Computed values

Compound; Symmetry; System; Functional; Remark; Result; observed
B2 NiAl; Pm3̄m; (110) face, thickness t = 12.1 Å; EAM (force field); -; surface energy per unit area 1.9 J m⁻²; -
Ac4O4Br3Cl; I4mm; -; GGA-PBEsol; -; conduction-band effective mass 0.49 m_0; -
Y₃BiO₄Cl₄; -; 2D sheet; GGA-PBEsol; doubtful; ionization energy 6.4 eV; -
A15 W; -; (111) face, thickness t = 4.0 Å; r²SCAN; -; electronic density of states near the Fermi level (within about 0.2 eV) 1.410 states/eV per atom; -
lithium antimonide (Li₃Sb); Pm3̄m; neutral Li-on-Sb antisite, 32-atom host supercell; LDA; -; electronic density of states near the Fermi level (within about 0.4 eV) 0.276 states/eV per atom; -
dysprosium manganese silicide (DyMn₂Si₂); I4/mmm; -; GGA-PBEsol; -; "electronic density of states near the Fermi level (within about 0.2 eV) 1.693 states/eV per atom; spin polarization around the Fermi energy -72.32 %; highest spin moment of any atom 4.757 μ_B"; -
GeSiO₄; C222₁; -; GGA-PBEsol; -; direction-averaged hole mass mh (harmonic mean) 2.598 m_0; -
magnesium lead oxide (MgPbO₂); P4mm; 2D sheet, 1-layer; HSE06@PBE; -; calculated minimum direct band gap 3.135 eV; -
hafnium tantalum niobium carbide (HfTaNbC₃); Imm2; (010) face, thickness t = 6.7 Å; r²SCAN+D3(BJ); -; WF 3.2 eV; -
AlInGaAs3; Cc; -; r²SCAN; doubtful: it includes the strain energy of another functional's geometry; E_f -0.5 eV per atom; -
ζ-Nb₄C₃; -; (112̄0) face, thickness t = 4.7 Å; r²SCAN; -; electronic density of states near the Fermi level (within about 0.2 eV) 0.657 states/eV per atom; -
1T-TaSe2; P-3m1; sheet, 3 layers; optB88-vdW; -; cleavage energy 0.5 J m⁻²; -
AlGaZnO4; R3m; N substituting for O (next to 3 Ga), 25% N; GGA-PBE; doubtful; calculated widest gap in the density of states around EF 1.716 eV; -
NbWS₂Se₂; Cm; -; PBE+D3(BJ); -; volume 19 Å³/atom; -
GaBNSb; P3m1; -; GGA-PBEsol; without LO-TO splitting; maximum zone-center phonon frequency (no LO-TO splitting) 841 cm⁻¹; -
WMoSe₂Te₂; P6̄m2; Ta substituting for W, 1 in every 4 substituted; LDA; doubtful: it includes the strain energy of another functional's geometry; ΔE_sub -1.0 eV; -
β-Si₃N₄; -; (0001) face, thickness t = 4.4 Å; HSE06; -; CBM depth below vacuum 4.2 eV; Si3N4 (amorphous): electron affinity 2 eV
Pd-Ni-Ag-In compound PdNiAgIn₂; P3m1; (112̄0) face, thickness t = 8.7 Å; GGA-PBEsol; -; calculated band gap 0.0 eV; -
ThCu2Si2; I4/mmm; (100) surface, 6.1 Å film; r²SCAN; -; "average nearest-neighbor distance 2.502 Å; slab thickness d between the centres of the outermost atoms 4.296 Å; closest atom–atom distance 2.343 Å"; -
tungsten molybdenum sulfide (WMoS₄); R3m; neutral missing Mo atom, 24-atom host supercell; PBE+D3(BJ); -; "average nearest-neighbor outward relaxation at the defect site -0.017 Å; largest host-atom relaxation distance 0.036 Å"; -
SnGeSiN₄; Imma; Ga substituting for Ge, 1 in every 4 substituted; GGA-PBE; doubtful: the moment doesn't fit the electron count, so bands are partly filled on this k-mesh; "calculated widest gap in the density of states around EF 1.500 eV; calculated energy separation between the highest filled and lowest empty states 0.000 eV"; -
CoPdNi; P3m1; (11-20) surface, 3.9 Å film; r²SCAN; -; WF 4.4 eV; -
diaspore (HAlO₂); -; Mg substituting for Al, Mg doping level: 12.5%; GGA-PBEsol; -; "a 9.502 Å; length of lattice vector b 2.876 Å; c lattice constant 4.375 Å; average of the 6 shortest interatomic distances from the doping site 2.037 Å; volume change per atom 2.298 %"; -
hafnium carbide (HfC); -; (110)-cut slab, thickness ≈ 10 Å, Ti substituted for the outermost Hf; GGA-PBEsol; -; calculated band gap 0.0 eV; -